DFT results

At the optB88-vdW level, intermetallic MgHfBi [I4/mmm] shows a density of states within about 0.4 eV of the Fermi level of 0.446 states/eV per atom. According to DFT-HSE06, intermetallic W7Mo5 [Cmmm] has a density of states within about 0.4 eV of the Fermi level of 0.401 states/eV per atom. At the r2SCAN+SOC level, the neutral Hf vacancy in intermetallic HfRh2Ga [I4/mmm] (simulation box of 32 atoms) shows a density of states within about 0.4 eV of the Fermi level of 0.346 states/eV per atom. At the DFT-r2SCAN level, Ag replacing Pd in intermetallic Pd2NiZn [Fm-3m] (1/16 substitution) (remark: doubtful: the cells may be in different spin or electronic states, so their differences needn't come from the stated change) shows a density of states within about 0.4 eV of the Fermi level of 0.653 states/eV per atom, a spin polarisation near the Fermi level of -63.03 %, a net spin moment of the cell of 6.669 μB and a largest spin moment on one atom of 0.851 μB. At the DFT-PBEsol level, a neutral Y vacancy (next to 6 Ga, 1 Pd and 7 Pt) in Y2Pt3PdGa2 [P3m1] (32-atom cell) shows a density of states within about 0.4 eV of the Fermi level of 0.470 states/eV per atom. According to DFT-HSE06, Ru7Ge2Si5 [P4/mmm] has a density of states within about 0.4 eV of the Fermi level of 0.099 states/eV per atom. According to SOGGA, Y3Bi2S [P-3m1] has a density of states within about 0.4 eV of the Fermi level of 0.336 states/eV per atom. According to DFT (LDA), 4Hb-TaS2 [P6_3/mmc] has a density of states within about 0.4 eV of the Fermi level of 0.526 states/eV per atom. At the MS-B86bl level, intermetallic CoPtCu2 [P4mm] shows a density of states within about 0.4 eV of the Fermi level of 0.583 states/eV per atom, a spin polarisation near the Fermi level of -29.27 % and a largest spin moment on one atom of 1.903 μB. According to DFT-PBEsol, the neutral N vacancy (next to 6 Ta) in Ta2MoN3 (tantalum molybdenum nitride) [P-6m2] (simulation box of 24 atoms) has a density of states within about 0.4 eV of the Fermi level of 0.372 states/eV per atom. At the DFT-HSE06 level, the neutral Pt vacancy (site 2 of 4) in intermetallic Sc2TiPt9 [P4/mmm] (simulation box of 24 atoms) shows a density of states within about 0.4 eV of the Fermi level of 0.400 states/eV per atom. According to DFT-PBEsol, the neutral In vacancy in CaInGe (calcium indium germanide) [P6_3/mmc] (simulation box of 36 atoms) has a density of states within about 0.4 eV of the Fermi level of 0.241 states/eV per atom. At the r2SCAN+rVV10 level, As replacing N in Ba4N2F [R-3m] (1/8 substitution) shows a density of states within about 0.4 eV of the Fermi level of 0.261 states/eV per atom. At the DFT-PBEsol level, O replacing N (next to 3 V and 3 W) in CrV2WN4 (chromium vanadium tungsten nitride) [P-6m2] (1/16 substitution) shows a density of states within about 0.4 eV of the Fermi level of 0.542 states/eV per atom. At the DFT-PBEsol level, Si substituting for Sb in Hf2CSb [R-3m] (1 in 7) shows a density of states within about 0.4 eV of the Fermi level of 0.555 states/eV per atom. At the r2SCAN+rVV10 level, Fe replacing Rh in RhP3 (rhodium phosphide) [Im-3] (1/8 substitution) shows a density of states within about 0.4 eV of the Fermi level of 0.130 states/eV per atom.